Compound  System  Functional  Remark  Thermodynamic energy threshold E$_{thr}$ at 0 K [eV]
gas-phase DI process [GaF$_{3}$]2 + e⁻ → GaF$_{3}$ + GaF$_{3}$⁺ + 2 e⁻  -  ωB97M-V//ωB97X-D3(BJ)  not checked against measurements  15.58
gas-phase dissociative electron attachment e⁻ + P(NMe2)2 → P(NMe2) + NMe2⁻  -  PBE0-D3(BJ)//ωB97X-D3(BJ)  not checked against measurements  2.34
WBr3⁺ + Br + 2e⁻ channel in electron ionization of gaseous WBr4  -  r2SCAN-D4//ωB97X-D3(BJ)  not checked against measurements; a ground state's spin is unsure  11.28
the gas-phase dissociative electron attachment e⁻ + HfBr(NMe2)2 → Hf(NMe2)2⁻ + Br  -  r2SCAN-D4//ωB97X-D3(BJ)  not checked against measurements  4.70
reaction V(SiH$_{3}$)$_{3}$(g) + e⁻ → V(SiH$_{3}$)$_{2}$(g) + SiH$_{3}$⁺(g) + 2e⁻  -  ωB97M-V//ωB97X-D3(BJ)  not checked against measurements  9.51
gas-phase dissociative ionization e⁻ + Mo(C4H6)(CO)4 → Mo(CO)4 + 1,3-C4H6⁺ + 2 e⁻  ligand: butadiene  B2GP-PLYP-D3(BJ)//ωB97X-D3(BJ)  not checked against measurements  11.05
gas-phase dissociative electron attachment e⁻ + MoCpBr → MoBr + Cp⁻  -  B2GP-PLYP-D3(BJ)//ωB97X-D3(BJ)  not checked against measurements  2.24
loss of Br⁻ from WCl$_{4}$Br on gas-phase electron attachment to leave neutral WCl$_{4}$  -  PBE0-D3(BJ)//ωB97X-D3(BJ)  not checked against measurements  -1.08
gas-phase dissociative ionization e⁻ + HNEtMe → CH2NHMe⁺ + CH3 + 2 e⁻  parent molecule: ethylmethylamine  PBE0-D3(BJ)//ωB97X-D3(BJ)  -  9.27
the gas-phase dissociative ionization e⁻ + SiMe(NH2)3 → Si(NH2)3⁺ + CH3 + 2 e⁻  -  B2GP-PLYP-D3(BJ)//ωB97X-D3(BJ)  not checked against measurements  9.23
gas-phase dissociative ionization e⁻ + Si(OH)(OEt) → Si(OH)⁺ + OEt + 2 e⁻  -  ωB97M-V//ωB97X-D3(BJ)  not checked against measurements; a structure keeps a stray imaginary mode  11.23
gas-phase dissociative electron attachment e⁻ + WEtF5 → WF5⁻ + C2H5  -  ωB97M-V//ωB97X-D3(BJ)  not checked against measurements  -0.50
gas-phase dissociative ionization e⁻ + FeCpCl → FeCl + Cp⁺ + 2 e⁻  -  ωB97M-V//ωB97X-D3(BJ)  not checked against measurements; a ground state's spin is unsure  12.23
reaction Mo(CO)(NH3)(g) + e⁻ → Mo(NH3)⁻(g) + CO⁺(g) + e⁻  -  CCSD(T)//ωB97X-D3(BJ)  not checked against measurements  14.81
gas-phase dissociative electron attachment e⁻ + Si(OMe)2(OiPr) → Si(OMe)(OiPr) + OCH3⁻  -  ωB97M-V//ωB97X-D3(BJ)  not checked against measurements  1.15
electron-impact ion-pair formation from gas-phase GaF$_{2}$I giving GaFI⁺ and F⁻  -  ωB97M-V//ωB97X-D3(BJ)  not checked against measurements  9.83
gas-phase dissociative ionization e⁻ + GaCl(NEt2) → Ga(NEt2) + Cl⁺ + 2 e⁻  -  PBE0-D3(BJ)//ωB97X-D3(BJ)  not checked against measurements  15.52
loss of Br⁻ from CrO$_{2}$Br on gas-phase electron attachment to leave neutral CrO$_{2}$  -  B2GP-PLYP-D3(BJ)//ωB97X-D3(BJ)  not checked against measurements; spin-contaminated  0.28
the gas-phase dissociative electron attachment e⁻ + AlCpCl → AlCl⁻ + Cp  -  r2SCAN-D4//ωB97X-D3(BJ)  not checked against measurements  1.50
the gas-phase dissociative electron attachment e⁻ + GaMe2(NH2) → GaMe2 + NH2⁻  -  B2GP-PLYP-D3(BJ)//ωB97X-D3(BJ)  not checked against measurements  3.34
gas-phase dissociative electron attachment e⁻ + SnMe2F2 → SnMe2F⁻ + F  -  r2SCAN-D4//ωB97X-D3(BJ)  not checked against measurements  3.11
gas-phase dissociative electron attachment e⁻ + GeMe3(SiCl3) → GeMe3⁻ + SiCl3  -  ωB97M-V//ωB97X-D3(BJ)  not checked against measurements  2.15
electron-impact ion-pair formation from gas-phase NbOBr giving NbBr⁺ and O⁻  -  ωB97M-V//ωB97X-D3(BJ)  not checked against measurements  13.07
gas-phase dissociative electron attachment e⁻ + tBuSH → StBu + H⁻  parent molecule: tert-butanethiol  r2SCAN-D4//ωB97X-D3(BJ)  not checked against measurements  2.94